Computed values

rhombohedral PbSnSeTe in R3m | r2SCAN | length of lattice vector a: 4.439 Å | c lattice constant: 21.72 Å